{"compound": "bare ruthenium(0001)", "system": "reaction AlCl3 → AlCl2* + Cl*, 1.01 nm² cell, gas at 10 Pa", "method": "transition-state theory on optB88-vdW//r2SCAN+rVV10", "remark": "r2SCAN+rVV10 missed its lab check on sticking probabilities; the product can fall back, so it assumes a further step that takes 1 s", "common logarithm of the net per-site reaction rate in s⁻¹ at 150 °C, competition from other reactions ignored": 2.3, "common logarithm of the net per-site reaction rate in s⁻¹ at 250 °C, competition from other reactions ignored": 1.9, "common logarithm of the net per-site reaction rate in s⁻¹ at 350 °C, competition from other reactions ignored": 1.6, "common logarithm of the net per-site reaction rate in s⁻¹ at 450 °C, competition from other reactions ignored": 1.3}
{"compound": "the gas-phase abstraction WOF4 + CH3 → WOF3 + CH3F", "method": "CCSD(T)//ωB97X-D3(BJ)", "remark": "the same calculation in ωB97M-V missed its lab check on activation energies; strong spin-orbit coupling is left out; its basis overbinds saddles with such heavy atoms, so the barrier is probably too low", "enthalpy barrier at 298 K with respect to the free reactants on the doublet potential energy surface [kJ/mol]": 116.1}
{"compound": "Sc/Cl co-substituted rutile TiO2 (1 Ti-site Sc and 1 O-site Cl per 8 f.u.)", "system": "lowest arrangement found, stress-free, space group Cm, the ideal rutile cell's axes a ≤ b, single domain at 0 K and fixed strain", "method": "DFT-LDA", "remark": "the same calculation in r2SCAN+rVV10 missed its lab check; the cell is polar, so this may be a frozen ferroelectric's response; undoped rutile TiO2 comes out much too soft", "smallest eigenvalue of the static dielectric tensor": 33.7, "median eigenvalue of the static permittivity tensor ε_s": 60.5, "highest principal value of the static permittivity tensor": 149}
{"compound": "zinc-blende cadmium(II) sulfide", "system": "Ga at the Cd position (GaCd), with the pure elements as reservoirs", "method": "r2SCAN with HSE06 band edges", "remark": "not checked against measurements", "formation energy ΔE_f with the Fermi level at the center of the bandgap [eV]": -0.46, "preferred defect charge q with the electron chemical potential at mid-gap [e]": 1}
{"compound": "5-layer stack of WSe2 in AbA BcB CaC BcB CbC stacking", "system": "sites lettered from the bottom, anions in capitals", "method": "rev-vdW-DF2", "remark": "not checked against measurements", "interlayer distance between the facing atomic planes of layers 1 and 2 from the bottom [angstrom]": 3.184, "interlayer distance between the facing atomic planes of layers 2 and 3 from the bottom [angstrom]": 3.185, "interlayer distance between the facing atomic planes of layers 3 and 4 from the bottom [angstrom]": 3.186, "interlayer distance between the facing atomic planes of layers 4 and 5 from the bottom [angstrom]": 3.177}
{"compound": "a shorted capacitor of polar (Pca21) Hf0.5Zr0.5O2 (001) between Ti-ended TiN(111) electrodes", "system": "8 cation planes thick, ordered alloy, rock-salt TiN strained to fit the film, abrupt single-domain model, polarization counted from cubic fluorite, with 1 O removed for each outermost cation at its top interface, at the top electrode", "method": "TASK on r2SCAN+rVV10 geometries", "remark": "the same calculation in r2SCAN+rVV10 missed its lab check; a band edge is near the Fermi level in r2SCAN+rVV10, so carriers may spill into the film; includes any change in the interface's bonding", "change in electron Schottky barrier height on polarization reversal (P away from minus toward the electrode) [eV]": 1.35}
{"compound": "hydroxylated monoclinic HfO2(-111), with 2.3 terminal OH and 2.3 bridging OH per nm²", "system": "band of the Hf-Cl stretch of Cl bonded to Hf (mixed with the skeletal bend at Hf bonded to three Cl and three O; skeletal bend at Hf bonded to Cl and six O; one mode per cell) at the reacting site before the step O-HfCl3* + H2O → O-HfCl2(OH)* + HCl (earlier: HfCl4 binds at O-H and loses Cl as HCl), 1.3 nm² cell", "method": "DFT (PBEsol)", "remark": "such values missed their lab check in r2SCAN+rVV10; less sure, as it couples to atoms that were held", "harmonic vibrational frequency [cm⁻¹]": 350}
{"compound": "IrAl", "space_group": "Pm-3m", "system": "Ir vacancy (VIr)", "method": "r2SCAN + transition-state theory with r2SCAN vibrations", "remark": "this method missed its lab check on diffusion in compounds", "log10 of the defect diffusion coefficient in cm²/s at 300 °C": -42.2}
{"compound": "gaseous B(iPr)Cl2", "system": "name: dichloro(isopropyl)borane", "method": "PBE0-D3(BJ)//ωB97X-D3(BJ)", "vertical IP [eV]": 10.50, "adiabatic ionization energy (AIE) [eV]": 9.67}
{"compound": "InGaZnO4 (amorphous)", "system": "Ga atom (bonded to 4 O at 1.83 to 1.85 Å), defect-free, quenched sample 2", "method": "r2SCAN meta-GGA", "remark": "such values missed their lab check; a learned potential made the glass", "⁷¹Ga quadrupole coupling constant (C_Q) [MHz]": -11.5, "η_Q": 0.28}
{"compound": "zinc-blende-type Ga0.75Sc0.25N alloyed with Gd at a cation fraction of 12.5%", "system": "stress-free, one quasi-random Ga30Sc12Gd6N48 cell", "method": "DFT (PBEsol)", "remark": "not checked against measurements", "cell length a [angstrom]": 4.681}
{"compound": "wurtzite zinc monoxide", "space_group": "P63mc", "system": "Sb at the Zn position (SbZn), charge +2, spin 1/2, about C3v symmetry, nucleus: Sb with 4 O at 1.99 Å, part of the defect and with the most spin", "method": "HSE06 hybrid DFT", "remark": "this charge is never the stable one", "f-orbital spin population in the atom's PAW sphere [electrons]": 0.035}
{"compound": "SiI3CH3* on Si-terminated Mo3Si(110)", "method": "rev-vdW-DF2", "shortest Si_ads–Si_surf distance [angstrom]": 2.44, "shortest I–Mo bond length between adsorbate and surface [angstrom]": 2.90, "C-H bond length of the adsorbed species [angstrom]": 1.10, "C-Si bond length of the adsorbed species [angstrom]": 1.90, "longest Si–I bond in the adsorbed species [angstrom]": 2.79}
{"compound": "α-quartz silicon(IV) oxide", "space_group": "P3221", "system": "O vacancy (VO), net spin 1 μB at charge +1 and 0 μB at charge 0, in a metastable form at charge 0", "method": "DD-r2SCAN", "remark": "one charge is never the lowest (negative U)", "mass-weighted lattice relaxation ΔQ between the +1 and 0 charge states [amu^½ Å]": 2.34, "max. atomic displacement, +1/0 [angstrom]": 0.33}
{"compound": "the gas-phase dissociative ionization e⁻ + SnH2(NMe3) → SnH(NMe3)⁺ + H + 2 e⁻", "method": "ωB97M-V//ωB97X-D3(BJ)", "remark": "not checked against measurements", "thermochemical threshold at 0 K [eV]": 8.61}
{"compound": "Nb-O bond breaking by HF2⁻(aq) in Nb2O5 modeled as a NbO(OH)2-ONbO(OH)2 cluster", "system": "3 further explicit waters, etchant at 1 mol/L, a path on which the metal first binds the new group", "method": "ωB97M-V/SMD//B3LYP-D4", "remark": "this method missed its lab check; in ωB97M-V/SMD it lies below a neighboring minimum, so is no barrier from that side; includes the metal's uptake of water; the metal may hold too few waters; forms with a further bridge, which can be much lower, were left out", "free energy of TS1 (Nb–F formation with H transfer) relative to the isolated reactants at 25 °C [kJ/mol]": -12.8}
{"compound": "As substituting for Si at the Σ5 (210)[001] symmetric tilt grain boundary in diamond-cubic Si", "system": "charge +1, one solute atom per 0.99 nm²", "method": "r2SCAN meta-GGA", "remark": "not checked against measurements; no finite-size charge correction", "segregation energy at the most stable site, relative to a substitutional site in bulk Si (negative = favorable segregation) [eV]": -0.14}
{"compound": "an isolated pair of neutral N and Ag atoms", "system": "lowest electronic state found, relative to the separate atoms", "method": "scalar-relativistic r2SCAN", "remark": "not checked against measurements", "V(r = 1.6 Å) [eV]": 0.464, "V(r = 1.8 Å) [eV]": -1.010, "V(r = 2 Å) [eV]": -1.331}
{"compound": "gaseous Zr(NCO)4", "system": "name: tetrakis(isocyanato)zirconium", "method": "ωB97M-V//ωB97X-D3(BJ)", "remark": "not checked against measurements", "vertical IP [eV]": 11.17, "adiabatic ionization energy (AIE) [eV]": 10.66, "vertical electron affinity (VEA) [eV]": 1.11, "adiabatic electron affinity [eV]": 1.74, "anion VDE [eV]": 2.57}
{"compound": "β-trisilicon tetranitride", "space_group": "P63/m", "system": "Nb at the Si position (NbSi), charge +1, atom: N with 2 Si at 1.75 Å and 1 Nb at 1.92 Å, 1.9 Å from the defect", "method": "r2SCAN meta-GGA", "ground-state Bader charge of N [e]": -1.98, "defect-induced change in the Bader charge on nitrogen [e]": 0.33}
{"compound": "inward diffusion of H at the Pt(111) surface", "system": "2.1 H atoms/nm², from its most stable site on the surface to that up to 2.15 Å deep", "method": "BEEF-vdW on rescaled rev-vdW-DF2 geometries", "overall activation energy (no ZPE) [eV]": 0.87}
{"compound": "polar o-ZrO2 with 3.12% of the cations replaced by Mg and 1.56% of the O sites left vacant as compensation", "system": "(001) film at +1% biaxial strain, one quasi-random Zr31MgO63 cell, lowest unconstrained path found for polarization reversal in 32 formula units", "method": "r2SCAN+rVV10", "remark": "not checked against measurements; the path passes a structure below both polar states; its saddle is one of uniform reversal", "barrier height for polarization switching [meV per formula unit]": 27.6}
{"compound": "a-InZnO (In:Zn = 1:3)", "system": "In atom (bonded to 5 O; 3.66 Å from the defect) at interstitial H (charge -1; as a hydroxyl; nearest metals In at 2.4 Å, Zn at 2.5 Å, Zn at 2.6 Å, Zn at 2.8 Å and Zn at 2.9 Å)", "method": "r2SCAN meta-GGA", "remark": "such values missed their lab check, which had only other elements; a learned potential made the glass; it may ionize in a larger cell; metals trap two of the electrons, and in HSE06 such forms are almost never as stable as charge +1; includes a lasting rearrangement of the glass", "¹¹⁵In C_Q [MHz]": 134, "η_Q": 0.89}
{"compound": "Si etch reaction in which HF2⁻(aq) accompanied by NH4⁺(aq) cleaves the Si-Si bond of the model cluster SiH2(SiH3)-SiH3", "system": "3 further explicit waters, etchant at 1 mol/L, its parts already together, associative path", "method": "PBE0-D3(BJ)/SMD//B3LYP-D4", "remark": "this method missed its lab check", "ΔG(separated reactants → reactant complex) at 25 °C [kJ/mol]": 26.9, "Gibbs free energy of the first transition state (Si-F bond formation and 2 H transfers) relative to the separated reactants at 25 °C [kJ/mol]": 74.6, "free energy of the adduct intermediate relative to the isolated reactants at 25 °C [kJ/mol]": 67.0, "ΔG‡ measured from the separated reactants at 25 °C (TS2: Si–Si scission and H transfer) [kJ/mol]": 104.9, "ΔG(separated reactants → product complex) at 25 °C [kJ/mol]": -30.6}